| Compound | Symmetry | System | Theory | Remark | Result |
|---|---|---|---|---|---|
| HfZr2S4Se2 | P-3m1 | neutral Zr-on-Hf antisite, 63-atom cell, from the pure elements | r2SCAN+D3(BJ) | - | E_f 0.00 eV |
| AuPO4 | C2/c | Se substituting for O (site 2 of 2), 12.5% Se | DSH | doubtful | theoretical largest gap near EF 3.503 eV |
| TiSi3C4 | No. 38 | - | RS-DDH | - | theoretical largest gap near EF 2.227 eV; theoretical E_LUMO − E_HOMO 2.227 eV |
| TaSi2C3 | No. 36 | (110) surface, slab thickness = 14.8 Å | HSE12s | doubtful: it includes the strain energy of another functional's geometry | surface energy per unit area 2.57 J/m2 |
| RhIr9Nb2 | No. 123 | neutral vacant Ir site (Va_Ir) (site 4 of 4), 48-atom supercell | PBEsol | - | mean density of states in a window of roughly ±0.4 eV centred on EF 0.811 states/eV per atom |
| LaAu3Al3 | - | (100) film, about 9 Å thick (on the ordered crystal's own axes), with Ga for the outermost Al | HSE06 | - | work function 4.00 eV |
| Al8Si | No. 139 | Cd-for-Al substitution (Cd_Al) (next to 10 Al and 2 Si), 1 in every 64 substituted | LDA | doubtful: it includes the strain energy of another functional's geometry | ΔE_sub 0.66 eV |
| InPtTi6 | No. 200 | neutral antisite In on the Ti sublattice (In_Ti), 32-site supercell, all Δμ = 0 relative to the elemental phases | r2SCAN+D3(BJ)-ATM | doubtful: it includes the strain energy of another functional's geometry | E_f 0.45 eV |
| Pt8Ta | No. 139 | (001) surface, slab thickness = 3.9 Å | PBEsol | - | mean density of states in a window of roughly ±0.2 eV centred on EF 1.090 states/eV per atom |
| AuBaGe | No. 194 | - | r2SCAN | - | mean density of states in a window of roughly ±0.4 eV centred on EF 0.690 states/eV per atom |
| Sn4PdIr2 | No. 166 | - | PBEsol | - | E_f -0.33 eV/atom |
| Ag3AsS4 | No. 31 | Nb-for-Ag substitution (Nb_Ag) (site 2 of 2), 1 in every 12 substituted | r2SCAN | - | unit cell dimension a 7.798 Å; b lattice parameter 7.052 Å; cell parameter along the c axis 6.701 Å; avg. dopant–NN distance (4 neighbors) 2.314 Å; lattice volume change on a per-atom basis 1.745 % |